First-principles data

Compound  Symmetry  Case  Theory  Remark  Result  experiment
trigonal lithium hexafluorozirconate  -  +0.5% biaxial strain parallel to (0001)  SCAN  doubtful  hole mass (harmonic mean over directions) 2.190 m_e  -
potassium hexabromoselenate  Fm-3m, #225  -  GLLB-SC  doubtful  hole mass (harmonic mean over directions) 1.878 m_e  -
AgLiTa2O6  Cmmm, #65  at a pressure of 2 GPa  DFT (PBE)  -  hole mass (harmonic mean over directions) 0.878 m_e  -
Hf2GeSiO8  Pm  -  DFT (PBE)  -  hole mass (harmonic mean over directions) 1.806 m_e  -
Li4GeCO6  C2, #5  at a pressure of 16 GPa  mBJ  -  hole mass (harmonic mean over directions) 1.862 m_e  -
Ga7P6As  Imm2, #44  uniaxially strained by +2% along [100], zero transverse strain  DFT (PBE)  -  hole mass (harmonic mean over directions) 0.173 m_e; energy relative to the unstrained cell 3.616 meV/atom; uniaxial stress, positive in tension 2.817 GPa  -
TiO2  P3121  +0.5% uniaxial strain along [11-20]  PBE+U  doubtful  hole mass (harmonic mean over directions) 1.716 m_e  unstrained TiO2 (anatase, I41/amd): hole mass = 0.8 m_e (298 K)
BaSr2Zr3O9  P4/mmm, #123  -  DFT (PBEsol)  -  hole mass (harmonic mean over directions) 1.292 m_e  -
BAlAsBi  P3m1, #156  -  PBE+D4  doubtful: the gap is so narrow that the bands may be inverted  hole mass (harmonic mean over directions) 0.087 m_e  -
Lu2Ge2O5  P-3m1, #164  -  r2SCAN+rVV10  -  hole mass (harmonic mean over directions) 1.524 m_e  -
hexagonal InGaO3  -  +2% (0001) biaxial strain, out-of-plane dimension fixed  DFT (PBE)  -  hole mass (harmonic mean over directions) 1.531 m_e  -
Sc2InAlO6  P-6m2, #187  in the unit cell of Sc2YAlO6  DFT (PBEsol)  -  hole mass (harmonic mean over directions) 1.207 m_e  -
GaAl2BAs4  Pm, #6  -  r2SCAN meta-GGA  -  hole mass (harmonic mean over directions) 0.235 m_e  -
MgZnSiO4  I212121  -  DFT (PBEsol)  -  hole mass (harmonic mean over directions) 3.040 m_e  -
magnesium oxide  -  +0.8% biaxial strain parallel to (001)  DFT (PBE)  -  hole mass (harmonic mean over directions) 0.862 m_e  -
cubic SbNa3  -  -  SCAN  -  hole mass (harmonic mean over directions) 0.256 m_e  -
MgGeN2  R3m  -  DFT (PBEsol)  doubtful: the gap is so narrow that the bands may be inverted  hole mass (harmonic mean over directions) 0.289 m_e  -
Tl6SiGeF14  Cmmm, #65  -1.2% biaxial strain parallel to (100)  DFT (PBEsol)  doubtful  hole mass (harmonic mean over directions) 1.159 m_e  -
TaNbO5  Pmc2_1, #26  -1.5% [010] uniaxial strain  AM05  doubtful  hole mass (harmonic mean over directions) 4.707 m_e  -
GaAlO3  R32, #155  -  DFT (PBEsol)  -  hole mass (harmonic mean over directions) 1.484 m_e  -
Cs2NaAuCl6  I4/mmm, #139  -  PBE+D3(BJ)  doubtful  hole mass (harmonic mean over directions) 2.659 m_e  -
MgZnO2  P-4m2  -2.4% biaxial strain in the (110) plane  r2SCAN meta-GGA  -  hole mass (harmonic mean over directions) 0.891 m_e; energy relative to the unstrained cell 4.984 meV/atom; mean in-plane stress, positive in tension -2.898 GPa  -
In4Te2SeS  P3m1, #156  -0.75% biaxial strain parallel to (0001)  r2SCAN meta-GGA  -  hole mass (harmonic mean over directions) 0.195 m_e  -
GeSiO3  Amm2, #38  -  DFT (PBE)  doubtful  hole mass (harmonic mean over directions) 1.394 m_e  -
Mg2ZnO3  P3m1  -  DFT-LDA  -  hole mass (harmonic mean over directions) 1.013 m_e  -
Pb2HfZrO6  R3m, #160  +2.4% (11-20) biaxial strain, out-of-plane dimension fixed  vdW-DF-cx  doubtful  hole mass (harmonic mean over directions) 1.832 m_e  -
GeSi2O6  C2, #5  -1.5% biaxial strain parallel to (001)  DFT (PBEsol)  doubtful  hole mass (harmonic mean over directions) 3.668 m_e  -
GeSi4C5  I-4  -3% uniaxial strain along [110]  GFN1-xTB (tight binding)  -  hole mass (harmonic mean over directions) 0.740 m_e; energy relative to the unstrained cell 9.600 meV/atom; uniaxial stress, positive in tension -8.854 GPa  -
Ga2TiO5  C2/c  +1.6% uniaxial strain along [010], other dimensions held  optB88-vdW  -  hole mass (harmonic mean over directions) 1.077 m_e; energy relative to the unstrained cell 2.725 meV/atom; uniaxial stress, positive in tension 5.014 GPa  -
YGa4N5  R-3m, #166  -  DFT (PBE)  doubtful  hole mass (harmonic mean over directions) 0.972 m_e  -
LaYAl2O6  I-42m, #121  -  r2SCAN meta-GGA  doubtful  hole mass (harmonic mean over directions) 1.114 m_e  -
WMoSe3Te  P3m1, #156  -3.6% (0001) biaxial strain, out-of-plane dimension fixed  PBE+D3(BJ)  -  hole mass (harmonic mean over directions) 2.047 m_e; energy relative to the unstrained cell 40.05 meV/atom; mean in-plane stress, positive in tension -9.150 GPa  -